Computed values

* rock-salt scandium monoselenide, spin-orbit: if heavy: r2SCAN ω$_{log}$ 8.0 meV, r2SCAN London penetration depth λ$_{L}$ in the clean limit, including any SOC correction 51 nm, clean-limit coherence length (r2SCAN, with any SOC correction) 31 nm, r2SCAN pairing gap variation over the Fermi surface, with spin-orbit correction if any 62 %
* SiB$_{4}$As$_{3}$ (P$\bar{4}$3m), spin-orbit: if heavy: r2SCAN ω$_{log}$ 47.5 meV, r2SCAN London penetration depth λ$_{L}$ in the clean limit, including any SOC correction 47 nm, clean-limit coherence length (r2SCAN, with any SOC correction) 825 nm, electron–phonon coupling constant times mean square phonon energy (r2SCAN, including any spin–orbit correction) 1565 meV²